Q: What does r²SCAN+rVV10 give for monoclinic Sr3Tl2I8 (C2/m, monoclinic)?
A: The energy above the ground-state hull is 56 meV/atom, the E_coh is 3.23 eV atom⁻¹, the D_calc is 4.50 g/cm3 and the energy of formation including the spin-orbit interaction is -1.483 eV atom⁻¹.